Calculated properties

Compound; Space group; Functional; Modulus of rigidity [GPa]; E [GPa]; experiment
Ni3Si; P63/mmc; r2SCAN meta-GGA; 79; 213; Ni3Si (Pm-3m): Young's modulus 139.3 GPa